ordered Ga0.5Al0.5As (space group P3m1, trigonal), neutral Al-on-As antisite (AlAs) (next to 3 Al and 1 Ga), 36-atom supercell at -0.8% (0001) epitaxial strain by PBE+D3 -> net spin moment of the cell 0.088 μB, largest spin moment on one atom 0.007 μB
NaO4I (space group C2/c, monoclinic), F incorporated on the O sublattice (FO), 1 of 16 replaced by PBEsol+D3(BJ) -> net spin moment of the cell 1 μB, largest spin moment on one atom 0.155 μB
WMoS3Te (space group P3m1), neutral S-on-Mo antisite, 24-atom cell by PBE -> net spin moment of the cell 0.000 μB, largest spin moment on one atom 0.000 μB
Mg2CdZnO4 (space group P3m1, trigonal), neutral Cd-site vacancy (VCd), 32-atom simulation cell by r2SCAN -> net spin moment of the cell 2 μB, largest spin moment on one atom 0.468 μB
GeSi4C5 (space group I-4m2), neutral C interstitial, 50-atom cell by TASK -> net spin moment of the cell 2 μB, largest spin moment on one atom 0.265 μB
ZrTiS2Se2 (space group P3m1, trigonal), As incorporated on the Se sublattice (AsSe) (next to 3 Ti), 12.5% As doping by r2SCAN+rVV10 (remark: doubtful) -> net spin moment of the cell 0.312 μB, largest spin moment on one atom 0.083 μB
Hf3S4Se2 (space group P-3m1, trigonal), neutral S-site vacancy (VS) (site 2 of 2), 36-atom simulation cell by PBE+D3(BJ) (remark: doubtful: the moment doesn't fit the electron count, so bands are partly filled on this k-mesh) -> net spin moment of the cell 1.224 μB, largest spin moment on one atom 0.159 μB
ordered AlAs0.5P0.5 (space group P3m1, trigonal), neutral P-site vacancy (VP), 36-atom simulation cell by PBE (remark: doubtful) -> net spin moment of the cell 0.250 μB, largest spin moment on one atom 0.016 μB
ordered W0.5Mo0.5O2 (space group P-6m2, hexagonal), neutral W-site vacancy (VW), 24-atom simulation cell by PBE+D3(BJ) -> net spin moment of the cell 0.093 μB, largest spin moment on one atom 0.021 μB
LiAlH4 (lithium aluminum hydride) (space group P-43m, cubic), Cd incorporated on the Al sublattice (CdAl), 1 of 8 replaced by PBEsol -> net spin moment of the cell 1 μB, largest spin moment on one atom 0.069 μB
wurtzite boron nitride, neutral B-site vacancy (VB), 48-atom supercell at +1.5% (0001) epitaxial strain by LDA -> net spin moment of the cell 3 μB, largest spin moment on one atom 0.559 μB
KFeSe2 (space group C2/c), Cd substituting for Fe, 1 in 8 by PBE -> net spin moment of the cell 4.014 μB, largest spin moment on one atom 2.849 μB
Cd2Zn2S3Se (space group P3m1, trigonal), neutral Cd-site vacancy (VCd) (site 2 of 2), 32-atom simulation cell by PBEsol (remark: doubtful: the moment doesn't fit the electron count, so bands are partly filled on this k-mesh) -> net spin moment of the cell 0.783 μB, largest spin moment on one atom 0.088 μB
MgCd2ZnO4 (space group Pm, monoclinic), neutral Cd-site vacancy (VCd) (site 1 of 2), 32-atom simulation cell by PBEsol -> net spin moment of the cell 1.948 μB, largest spin moment on one atom 0.230 μB
alpha-quartz GeO2 (space group P3221), Al substituting for Ge, 11.1% Al by LDA -> net spin moment of the cell 1 μB, largest spin moment on one atom 0.136 μB
YScTa2O8 (space group P2, monoclinic), neutral Y-on-Ta antisite (YTa) (site 2 of 2), 24-atom simulation cell by vdW-DF-cx -> net spin moment of the cell 2 μB, largest spin moment on one atom 0.379 μB
TiSiO4 (space group F-43m), neutral Si vacancy, 24-atom cell by PBEsol -> net spin moment of the cell 4 μB, largest spin moment on one atom 0.703 μB
ordered Ge1.5Si1.5N4 (space group C2, monoclinic), neutral N-site vacancy (VN) (site 3 of 4), 28-atom simulation cell by PBEsol (remark: doubtful) -> net spin moment of the cell 1 μB
Mg2TiSnO6 (space group R3, rhombohedral), neutral H in an interstitial position (H_i), 40-atom simulation cell by PBEsol (remark: doubtful) -> net spin moment of the cell 0.007 μB, largest spin moment on one atom 0.003 μB
In2Al3AsSb4 (space group Cm, monoclinic), neutral Sb-on-Al antisite (SbAl) (site 1 of 3), 30-atom simulation cell by PBE (remark: doubtful) -> net spin moment of the cell 0.220 μB, largest spin moment on one atom 0.017 μB
HfZrGe2O8 (space group C2), Ga substituting for Ge (site 1 of 2), 1 in 4 by PBEsol (remark: doubtful: it relaxed to a cell whose proportions differ from the given one's by over 8%) -> net spin moment of the cell 1 μB, largest spin moment on one atom 0.095 μB
SiSn (space group F-43m), neutral Si vacancy, 32-atom cell by PBEsol (remark: doubtful: the moment doesn't fit the electron count, so bands are partly filled on this k-mesh) -> net spin moment of the cell 0.662 μB, largest spin moment on one atom 0.030 μB
ordered Ge0.5Si2.5N4 (space group I-4, tetragonal), neutral Si-site vacancy (VSi) (site 1 of 2), 28-atom simulation cell by PBE+D3 -> net spin moment of the cell 4 μB, largest spin moment on one atom 0.787 μB
CsLaNF (space group R3m), S substituting for N, 1 in 7 by PBE (remark: doubtful) -> net spin moment of the cell 0.475 μB, largest spin moment on one atom 0.011 μB